First-principles data

An O atom (bonded to 2 In and 2 Ga at 1.86 to 2.52 Å) in amorphous In-Ga-O with In:Ga = 1:1 (defect-free, quenched sample 2) was studied in HSE06 on r²SCAN geometries (remark: such values missed their lab check; a learned potential made the glass), where its ¹⁷O quadrupolar coupling constant C_Q equals 4.54 MHz.
An O atom (bonded to 2 In and 2 Zn; to 3 In and 1 Zn without the defect; 2.85 Å from the defect) at interstitial H (charge -1; as a hydroxyl; nearest metals In at 2.5 Å, In at 2.6 Å, Zn at 2.6 Å, Zn at 2.7 Å and In at 2.9 Å) in amorphous In-Ga-Zn oxide (In:Ga:Zn = 5:1:6) was studied in HSE06 on r²SCAN geometries (remark: such values missed their lab check; a learned potential made the glass; it may ionize in a larger cell; metals trap two of the electrons, and in HSE06 such forms are almost never as stable as charge +1; includes a lasting rearrangement of the glass), where its ¹⁷O quadrupolar coupling constant C_Q equals -3.22 MHz.
Within LAK on r²SCAN geometries, an O atom (bonded to 2 In, 1 Ga and 1 Zn; 3.00 Å from the defect) at an O vacancy holding two H (charge 0; as two H on metals; the missing O was bonded to 1 Ga and 3 Zn; nearest metals Zn at 1.7 Å, Zn at 1.9 Å, Zn at 1.9 Å, Ga at 2.4 Å and In at 3.5 Å) in amorphous In-Ga-Zn oxide (In:Ga:Zn = 1:2:1) (remark: such values missed their lab check; a learned potential made the glass; includes a lasting rearrangement of the glass) is found to have a ¹⁷O quadrupolar coupling constant C_Q of 2.71 MHz.
Within r²SCAN, an O atom (bonded to 2 In and 2 Zn at 1.94 to 2.17 Å) in amorphous 3:1:2 indium-gallium-zinc oxide (defect-free, quenched sample 2) (remark: such values missed their lab check; a learned potential made the glass) is found to have a ¹⁷O quadrupolar coupling constant C_Q of 4.01 MHz and a η_Q of 0.27.